GW (G₀W₀@PBE) predicts that tetragonal ZrGeO4 (I-4m2) (under 6 GPa) has a calculated lowest direct bandgap of 5.604 eV.

GGA-PBEsol predicts that tetragonal Ni9Fe2Mn (P4/mmm) (-1% biaxial strain parallel to (001)) has a lattice strain Δd/d_0 of the (001) planes of 1.141 %.